| Compound | System | Method | Remark | Heat of reaction at 298 K (ΔH) [eV] |
|---|---|---|---|---|
| reaction MoOCl3(g) + 8/3 SiH(CH3)3(g) → Mo(s) + 7/3 SiCl(CH3)3(g) + 1/3 SiCl2(g) + CO(g) + 17/6 H2(g) | - | ωB97M-V with measured sublimation enthalpies | this method missed its lab check | -1.37 |
| reaction Ru(tmm)(CO)3(g) + 11/3 O3(g) → Ru(s) + 4 CO2(g) + 3 CO(g) + 3 H2O(g) | tmm: trimethylenemethane | ωB97M(2) with measured sublimation enthalpies | the same calculation in ωB97M-V missed its lab check | -29.18 |